When a Mo atom (in Cl2HMoO; bonded to O, H and 2 Cl, and to Si of the surface) of reacted MoO2Cl2 (split into Cl2HMoO (with H from the slab, on Si) and O (on Si)) on dimerized Si(100) (2×1) with a monolayer of H, one on each dimer atom (coverage 0.85 per nm²) is calculated with HSE06 ΔSCF on r2SCAN+rVV10 geometries (remark: its lab check passed, but had no case like this; its calibration, in a metal, may not carry over; other products may be lower; less sure, as electrons probably drifted into a level that the hole pulls down; functionals disagree widely; less sure for a transition metal in a compound), the core-level Mo 3d5/2 binding energy (from the vacuum level of the adsorbate-free surface, calibrated to one measured line) is 235.47 eV.

When a surface Mo atom (bonded to 10 Mo, and to Ru of the adsorbate; 0.1 Å above the adsorbate-free surface's top heavy atom; one of 4 alike) beside the adsorbed product of the step RuCp2 → Ru(C5H5)* + C5H5* on uncovered (110) face of molybdenum (coverage 0.89 per nm²) is calculated with r2SCAN ΔSCF on r2SCAN+rVV10 geometries (remark: its lab check passed, but had no case like this; the product may have lower forms), the core-level Mo 3d5/2 binding energy (from the Fermi level, calibrated to one measured line) is 227.80 eV, the core-level Mo 3d5/2 binding-energy shift (relative to the substrate's own line) is -0.09 eV, the initial-state part of the Mo 3d5/2 shift (relative to the substrate's own line) is -0.10 eV and the final-state (screening) part of the Mo 3d5/2 shift (relative to the substrate's own line) is 0.01 eV.